Simulation summary

DFT-PBEsol gives BeCu2SnTe4 (I-4) (-2.4% uniaxial strain along [100]) (remark: without LO-TO splitting) a highest phonon wavenumber at q = 0 (without LO–TO splitting) of 443 cm⁻¹.
DFT-r2SCAN gives monoclinic YHOSe (P2_1/m) (-4.5% (001) biaxial strain, out-of-plane dimension fixed) (remark: without LO-TO splitting) a highest phonon wavenumber at q = 0 (without LO–TO splitting) of 3645 cm⁻¹.
DFT-HSE06 predicts that monoclinic Cu4SnSiS6 (Cm) (-3.6% (001) biaxial strain, out-of-plane dimension fixed) (remark: without LO-TO splitting) has a highest phonon wavenumber at q = 0 (without LO–TO splitting) of 584 cm⁻¹.
SevenNet-0 (machine-learned potential) predicts that orthorhombic LuAgOS (Cmme) (remark: without LO-TO splitting) has a highest phonon wavenumber at q = 0 (without LO–TO splitting) of 530 cm⁻¹.
DFT-r2SCAN gives rhombohedral GeSi8C (R3m) (+0.5% isotropic strain within the (10-10) plane) (remark: without LO-TO splitting) a highest phonon wavenumber at q = 0 (without LO–TO splitting) of 731 cm⁻¹.
vdW-DF2 gives InGa3P2As2 (P3m1) (remark: without LO-TO splitting) a highest phonon wavenumber at q = 0 (without LO–TO splitting) of 320 cm⁻¹.
DFT-r2SCAN predicts that InGeSb2 (R-3m) (on the lattice of InSnSb2) (remark: without LO-TO splitting) has a highest phonon wavenumber at q = 0 (without LO–TO splitting) of 117 cm⁻¹.
HISS predicts that triclinic Ti3CO8 (P1) (remark: without LO-TO splitting) has a highest phonon wavenumber at q = 0 (without LO–TO splitting) of 1190 cm⁻¹.
SevenNet-0 (machine-learned potential) predicts that Ba3MgO (Pm-3m) (-1% biaxial strain in the (001) plane) (remark: without LO-TO splitting) has a highest phonon wavenumber at q = 0 (without LO–TO splitting) of 159 cm⁻¹.
DFT-r2SCAN gives rhombohedral Ag2ZrCl6 (R-3) (remark: without LO-TO splitting) a highest phonon wavenumber at q = 0 (without LO–TO splitting) of 322 cm⁻¹.
revPBE0 predicts that rhombohedral Pb4HgS5 (R-3m) (remark: without LO-TO splitting) has a highest phonon wavenumber at q = 0 (without LO–TO splitting) of 242 cm⁻¹.
SevenNet-l3i5 (machine-learned potential) gives WC-type NbN (P-6m2) ([11-20]–[1-100] shear strain: +4.5%) (remark: without LO-TO splitting) a highest phonon wavenumber at q = 0 (without LO–TO splitting) of 542 cm⁻¹.
DFT-r2SCAN gives BaYZn4 (Immm) (on the lattice of CaYZn4) (remark: without LO-TO splitting) a highest phonon wavenumber at q = 0 (without LO–TO splitting) of 196 cm⁻¹.
DFT-PBEsol gives VCrPt4 (Pmmm) (+3% uniaxial strain along [010]) (remark: without LO-TO splitting) a highest phonon wavenumber at q = 0 (without LO–TO splitting) of 237 cm⁻¹.
rVV10 gives rhombohedral Li2RuCl6 (R-3) (remark: without LO-TO splitting) a highest phonon wavenumber at q = 0 (without LO–TO splitting) of 334 cm⁻¹.
DFT-HSE06 gives trigonal Sc2S (P-3m1) (remark: without LO-TO splitting) a highest phonon wavenumber at q = 0 (without LO–TO splitting) of 336 cm⁻¹.
DFT (LDA) predicts that ZnNbF6 (P312) (remark: doubtful: a missing or small moment may come from starting with too little spin, or none; without LO-TO splitting) has a highest phonon wavenumber at q = 0 (without LO–TO splitting) of 622 cm⁻¹.
PET-OMat-S (machine-learned potential) gives tetragonal K2TeBr4I2 (I4/m) (remark: without LO-TO splitting) a highest phonon wavenumber at q = 0 (without LO–TO splitting) of 173 cm⁻¹.
DFT-r2SCAN predicts that Ti3Te (Pm-3n) (remark: without LO-TO splitting) has a highest phonon wavenumber at q = 0 (without LO–TO splitting) of 303 cm⁻¹.
DFT-r2SCAN predicts that orthorhombic Au4PdSn3 (Pmm2) (remark: without LO-TO splitting) has a highest phonon wavenumber at q = 0 (without LO–TO splitting) of 171 cm⁻¹.
DFT-r2SCAN predicts that PbCd3S2Te2 (P3m1) (remark: without LO-TO splitting) has a highest phonon wavenumber at q = 0 (without LO–TO splitting) of 252 cm⁻¹.
DFT-PBEsol predicts that trigonal CsCdTlCl6 (P312) (+1.5% (0001) biaxial strain, out-of-plane dimension fixed) (remark: without LO-TO splitting) has a highest phonon wavenumber at q = 0 (without LO–TO splitting) of 238 cm⁻¹.
DFT-r2SCAN predicts that rhombohedral CaMnF6 (R-3) (remark: doubtful: it relaxed to a cell whose proportions differ from the given one's by over 8%; without LO-TO splitting) has a highest phonon wavenumber at q = 0 (without LO–TO splitting) of 631 cm⁻¹.
MACE-MPA-0 (machine-learned potential) gives trigonal BaLu2Se3 (P-3m1) (remark: without LO-TO splitting) a highest phonon wavenumber at q = 0 (without LO–TO splitting) of 174 cm⁻¹.